Calculations on the (2 0 -1) N4Nd2TaY surface (C2/c, monoclinic) with DFT (r2SCAN) yield an adsorption energy of whole NH3 in r2SCAN of -0.71 eV.
Calculations on the (112) surface of DyAu2Al2 (P4/nmm) with DFT (r2SCAN) yield an adsorption energy of whole NH3 in r2SCAN of -1.21 eV.
With DFT (r2SCAN), we obtain for the (1 0 2) AlBi2In surface (I-42d, tetragonal) an adsorption energy of whole NH3 in r2SCAN of -1.28 eV.
Calculations on the (1 0 0) Fe13Ga3 surface (Amm2, orthorhombic) with DFT (r2SCAN) yield an adsorption energy of whole NH3 in r2SCAN of -0.61 eV.
Calculations on the (0 0 1) CSe4Y5 surface (I4/m, tetragonal) with DFT (r2SCAN) yield an adsorption energy of whole NH3 in r2SCAN of -0.92 eV.
Calculations on the (0 1 0) C4Hf3U surface (Cmmm, orthorhombic) with DFT (r2SCAN) yield an adsorption energy of whole NH3 in r2SCAN of -1.00 eV.
With DFT (r2SCAN), we obtain for the (0 0 1) Ca2N2Zn surface (I4/mmm, tetragonal) an adsorption energy of whole NH3 in r2SCAN of -0.57 eV.
Calculations on the (0001) Ge13Li3Mg22Zr surface (R3, rhombohedral) with DFT (r2SCAN) yield an adsorption energy of whole NH3 in r2SCAN of -1.54 eV.
With DFT (r2SCAN), we obtain for the (10-14) CSc2Se surface (R-3m, rhombohedral) an adsorption energy of whole NH3 in r2SCAN of -0.98 eV.
With DFT (r2SCAN), we obtain for the (2 0 -1) N4Nd2TaTb surface (C2/c, monoclinic) an adsorption energy of whole NH3 in r2SCAN of -0.70 eV.
With DFT (r2SCAN), we obtain for the (01-18) C2CaHfN2Zr2 surface (R3m, rhombohedral) an adsorption energy of whole NH3 in r2SCAN of -0.76 eV.
With DFT (r2SCAN), we obtain for the (0 1 0) LiO3Re surface (P2/c, monoclinic) an adsorption energy of whole NH3 in r2SCAN of -1.22 eV.